r²SCAN run on cubic niobium(III) nitride (NbN) (Fm-3m), under a constant hydrostatic tension of 2 GPa, in tension along [100], other stresses relaxed, stress and strain counted from the hydrostatic state (remark: in r2SCAN the structure is unstable, or nearly so, even before it's strained) finished: strain enthalpy (at 1% tensile strain) = 2.0 meV/atom, strain enthalpy (at 2.5% tensile strain) = 11.6 meV/atom, strain enthalpy (at 5% tensile strain) = 40.6 meV/atom, strain enthalpy (at 7.5% tensile strain) = 79.8 meV/atom, strain enthalpy (at 10% tensile strain) = 124.3 meV/atom, strain enthalpy (at 12.5% tensile strain) = 170.9 meV/atom
r²SCAN run on cubic boron monoarsenide (BAs) (F-43m), under a constant hydrostatic pressure of 8 GPa, in tension along [100], other stresses relaxed, stress and strain counted from the hydrostatic state finished: strain enthalpy (at 30% tensile strain) = 883.2 meV/atom, strain enthalpy (at 32.5% tensile strain) = 1003.5 meV/atom, strain enthalpy (at 35% tensile strain) = 1122.3 meV/atom, strain enthalpy (at 37.5% tensile strain) = 1235.9 meV/atom